Simulation summary

formula, symmetry, case, functional, IP [eV], observed
rock-salt PbTe, Fm-3m, "(111) surface, ending in half a plane of Pb over Te, from the bulk band edges", r2SCAN+rVV10, 4.3, PbTe (Fm-3m): ionisation energy 5 eV (sum of gap and electron affinity)
NiAs-type MgTe, P63/mmc, "(11-24) surface, ending in MgTe over MgTe, from the bulk band edges", DFT-HSE06, 5.2, -
hexagonal WSi2, P6222, "(10-11) surface, ending in 2 Si over Si, from the bulk band edges", DFT-r2SCAN, 4.6, -
SrZnTeO5, C2/c, "(001) surface, ending in half a plane of SrZnO over 2 O, from the bulk band edges", DFT-HSE06, 6.8, -
Ba3Bi2Se6, C2/m, "(001) surface, ending in Se over Ba, from the bulk band edges", r2SCAN+rVV10, 5.0, -
Sr2MnWO6, P21/c, "(010) surface, ending in O over O, from the bulk band edges", r2SCAN+U, 5.3, -
Ge₃O₄, Pbam, "(100)-oriented surface, top layer GeO, then O, from the bulk band edges", DFT-HSE06, 6.0, -
AgZnScF6, P-31c, "(0001) surface, ending in half a plane of Ag over 3 F, from the bulk band edges", DFT-r2SCAN, 6.5, -
rubidium barium manganese oxide RbBaMnO₄, Pnma, "(101)-oriented surface, top layer 2 O, then Rb, from the bulk band edges", r2SCAN+U, 4.4, -
TiSiO₄, F4̄3m, "(100)-oriented surface, top layer a half layer of O, then Ti, from the bulk band edges", DFT-r2SCAN, 7.7, -
barium lanthanum bismuth sulfide BaLaBi₂S₆, P2₁/c, "(011)-oriented surface, top layer S, then S, from the bulk band edges", r2SCAN+rVV10, 5.0, -
hafnium selenide HfSe₃, P2₁/m, "(101̄)-oriented surface, top layer Se, then 2 Se, from the bulk band edges", r2SCAN+rVV10, 5.3, -
Ba₃Bi₂TeO₉, P3̄c1, "(101̄0)-oriented surface, top layer O, then BaBi, from the bulk band edges", DFT-HSE06, 4.6, -
ordered Ba₀.₈₇₅Sr₀.₁₂₅TiO₃, I4mm, "(110)-oriented surface, top layer a half layer of O, then Ba₄Ti₄O₄, from the bulk band edges", DFT-HSE06, 7.1, -
Ti2Pt2AlSb, I-42d, "(101) surface, ending in half a plane of Pt over TiSb, from the bulk band edges", DFT-r2SCAN, 4.6, -
strontium hafnium tin oxide Sr₄Hf₃SnO₁₂, P1̄, "(001)-oriented surface, top layer 2 O, then HfSn, from the bulk band edges", DFT-r2SCAN, 6.1, -